Computed values

BiSe (space group No. 225) | PBEsol (remark: doubtful: it includes the strain energy of another functional's geometry) | ΔE relative to P-3m1 133.8 meV per atom
SbTe (space group P63/mmc) | MS2 (remark: doubtful: it includes the strain energy of another functional's geometry) | ΔE relative to P-3m1 345.8 meV per atom
ordered CdSe0.5Te0.5 (space group No. 156) | r2SCAN+rVV10 (remark: doubtful: it includes the strain energy of another functional's geometry) | ΔE relative to P-3m1 -89.78 meV per atom
SiSn (space group F-43m) | GFN1-xTB (tight binding) | ΔE relative to P-3m1 128.0 meV per atom
LiMg2 (space group No. 187) | WC (remark: doubtful: it includes the strain energy of another functional's geometry) | ΔE relative to P-3m1 -8.86 meV per atom